Simulation summary

* amorphous multicomponent oxide with In, Ga and Zn cations in a mole ratio of 1:4:1, O atom (neighbours Ga at 1.83 Å (which has 4 O), Ga at 1.99 Å (5 O), Zn at 2.09 Å (4 O); 3.23 Å from the defect) at an O vacancy (charge 0; the missing O was bonded to 2 Ga and 1 Zn; nearest metals Zn at 1.3 Å, Ga at 1.5 Å, Ga at 2.9 Å, Ga at 3.2 Å and Ga at 3.3 Å), spectrum broadened by 1 eV, photon energies calibrated using the experimental ZnO peak: r2SCAN with half a core hole (remark: such values missed their lab check; a learned potential made the glass) onset of the O K-edge absorption (where the cross-section reaches 0.25 Mb) 531.98 eV, centroid of the O K-edge absorption (over 528 to 548 eV) 538.75 eV, peak energy of the O K-edge absorption (1st of 4 peaks) 534.0 eV, peak energy of the O K-edge absorption (2nd of 4 peaks) 538.4 eV, peak energy of the O K-edge absorption (3rd of 4 peaks) 540.3 eV, peak energy of the O K-edge absorption (4th of 4 peaks) 544.0 eV
* amorphous multicomponent oxide with In, Ga and Zn cations in a mole ratio of 2:1:1, O atom (neighbours Ga at 1.88 Å (which has 4 O), Zn at 1.96 Å (4 O), In at 2.09 Å (4 O)), quenched, defect-free, sample ID 5, 1 eV broadening applied, energy calibrant: measured ZnO peak: LAK with a full core hole on r2SCAN geometries (remark: such values missed their lab check; a learned potential made the glass) onset of the O K-edge absorption (where the cross-section reaches 0.25 Mb) 531.65 eV, centroid of the O K-edge absorption (over 528 to 548 eV) 538.31 eV, peak energy of the O K-edge absorption (1st of 2 peaks) 534.8 eV, peak energy of the O K-edge absorption (2nd of 2 peaks) 536.5 eV
* amorphous InGaZnO4 (cooled at 3 K/ps), O atom (neighbours Zn at 1.98 Å (which has 4 O), In at 2.08 Å (5 O), In at 2.13 Å (5 O), In at 2.54 Å (4 O); 3.09 Å from the defect) at an O vacancy (charge 0; the missing O was bonded to 3 In; nearest metals In at 1.9 Å, In at 2.0 Å, In at 2.1 Å, Zn at 2.9 Å and Ga at 3.4 Å), 1 eV broadening, energy scale calibrated to ZnO's measured peak: r2SCAN with half a core hole (remark: such values missed their lab check; a learned potential made the glass) onset of the O K-edge absorption (where the cross-section reaches 0.25 Mb) 530.87 eV, centroid of the O K-edge absorption (over 528 to 548 eV) 538.19 eV, peak energy of the O K-edge absorption (1st of 4 peaks) 532.3 eV, peak energy of the O K-edge absorption (2nd of 4 peaks) 535.0 eV, peak energy of the O K-edge absorption (3rd of 4 peaks) 537.8 eV, peak energy of the O K-edge absorption (4th of 4 peaks) 541.1 eV
* amorphous In-Ga oxide (In:Ga = 2:1), O atom (neighbours Ga at 2.10 Å (which has 5 O), In at 2.13 Å (6 O), In at 2.15 Å (6 O), In at 2.22 Å (6 O)), defect-free, quenched sample 5, 1 eV broadening, energy scale calibrated to ZnO's measured peak: LAK with a full core hole on r2SCAN geometries (remark: such values missed their lab check; a learned potential made the glass) onset of the O K-edge absorption (where the cross-section reaches 0.25 Mb) 531.94 eV, centroid of the O K-edge absorption (over 528 to 548 eV) 538.44 eV, peak energy of the O K-edge absorption (1st of 3 peaks) 533.9 eV, peak energy of the O K-edge absorption (2nd of 3 peaks) 536.6 eV, peak energy of the O K-edge absorption (3rd of 3 peaks) 539.3 eV